At the level of a mean-field microkinetic model on optB88-vdW//rev-vdW-DF2 (worse than guessing on published processes), thermal ALD of TiSi2 on Si/Ti-terminated C54-TiSi2(131) (axes a < b < c) from Ti(CH3)2Cp2, then SiH2Cl2 (doses: 10 Pa for 2 s then 100 Pa for 10 s, with 5 s purges) (remark: this model missed its lab check; the model has no sink for the precursor's carbon, so any that stays limits growth; saturation is unsure, as dense layers rebuild the surface; no growth of TiSi2, with solid C favoured; that may be false, as this functional puts deposition too far uphill) shows a net growth per cycle of silicon at a deposition temperature of 200 °C of 0.00 atoms/nm², a net growth per cycle of titanium at a deposition temperature of 200 °C of 0.00 atoms/nm², a net growth per cycle of silicon at a deposition temperature of 400 °C of 0.00 atoms/nm² and a net growth per cycle of titanium at a deposition temperature of 400 °C of 0.00 atoms/nm².